Simulation summary

Calculations on gaseous FeF2(CO)⁺ (sextet, cation of: carbonyldifluoroiron) with r2SCAN-D4//ωB97X-D3(BJ) yield an electronic spin-state splitting E_quartet − E_sextet of 0.13 eV.